crystal	symmetry	case	theory	result
HgAs2O6	P-31m	(0001) surface	HSE06, with the vacuum from r2SCAN+rVV10	IP (HSE06) 7.23 eV; HSE06 electron affinity 4.59 eV
orthorhombic Pd5Au4Sn (010) surface	Cmmm, no. 65	-	r2SCAN	surface energy per unit area 1.08 J/m^2
rhombohedral Ag2MgSn3Se2S6	R-3m, no. 166	neutral Ag-site vacancy, in the silver-rich limit	r2SCAN	E_f 1.41 eV
tetragonal CoOs3Si6	P-4c2, no. 116	-	r2SCAN	maximum magnetic moment on an individual atom 0.48 μ_B; saturation magnetization 0.05 T; absolute DOS spin polarization at E_F 20 %; energy advantage of parallel spin alignment over the best alternative arrangement 7 meV per magnetic atom